Computed values

Q: What does PBE+D3(BJ) give for Al2InGaN2As2 (space group Cmm2, #35) (remark: doubtful: it includes the strain energy of another functional's geometry)?
A: The energy of mixing from In3GaN2As2 and Al3GaN2As2 in the Cmm2 structure is 2.877 meV/atom.